Calculated properties

Compound  System  Functional  Remark  Result
a Ge vacancy near the interface of SiO2 on Si0.5Ge0.5(001) strained to Si  3.7 Å into the Si0.5Ge0.5 from interface 1, at a site bonded to 1 Ge + 3 Si  HSE  one site in one model; this method missed its lab check  Fermi level above the amorphous SiO2 VBM at which charge states -1 and -2 have equal formation energy 4.70 eV; conduction band minimum of amorphous SiO2 minus the (-1/-2) charge transition level 2.77 eV
V_O near the a-La2O3/a-SiO2 interface  4.4 Å from interface 1 in a-SiO2, coordinated by 2 Si  HSE  one site in one model; includes a wider rearrangement of the stack; not converged with the cell's size; an unsure charge correction; this method missed its lab check  Fermi level above the amorphous SiO2 VBM at which charge states +1 and 0 have equal formation energy 4.47 eV; conduction band minimum of amorphous SiO2 minus the (+1/0) charge transition level 3.00 eV
carbon substituting for hafnium near the interface of amorphous HfO2 on amorphous SiO2  0.1 Å from interface 2 in a-SiO2, coordinated by 7 O  HSE  one site in one model; a metastable level; includes a wider rearrangement of the stack; not converged with the cell's size; this method missed its lab check  Fermi level above the amorphous SiO2 VBM at which charge states 0 and -1 have equal formation energy 5.14 eV; conduction band minimum of amorphous SiO2 minus the (0/-1) charge transition level 2.33 eV; Fermi level above the amorphous HfO2 VBM at which charge states -1 and -2 have equal formation energy 2.79 eV; conduction band minimum of amorphous HfO2 minus the (-1/-2) charge transition level 2.77 eV; Fermi level above the amorphous SiO2 VBM at which charge states -1 and -2 have equal formation energy 3.25 eV; conduction band minimum of amorphous SiO2 minus the (-1/-2) charge transition level 4.22 eV
interstitial N near the interface of SiO2 on Si3N4  1.7 Å into the amorphous SiO2 from interface 1, bonded to 3 Si at charge +1, bonded to 2 Si at charge -3  HSE  one site in one model; a metastable level; includes a wider rearrangement of the stack; the defect moves or rebonds away from this site; not converged with the cell's size; its depth differs with its charge; this method missed its lab check  Fermi level above the amorphous SiO2 VBM at which charge states -2 and -3 have equal formation energy 4.18 eV; conduction band minimum of amorphous SiO2 minus the (-2/-3) charge transition level 3.29 eV
interstitial H defect in the near-interface region of a SiO2/4H-SiC(1-100) stack  1.8 Å into the 4H-SiC from interface 2, bonded to 1 Si at charge +1, bonded to 1 Si at charge -1  HSE  one site in one model; includes a wider rearrangement of the stack; involves a charge that breaks a bond of the interface's own; the defect moves or rebonds away from this site; this method missed its lab check  Fermi level above the amorphous SiO2 VBM at which charge states 0 and -1 have equal formation energy 4.53 eV; conduction band minimum of amorphous SiO2 minus the (0/-1) charge transition level 2.95 eV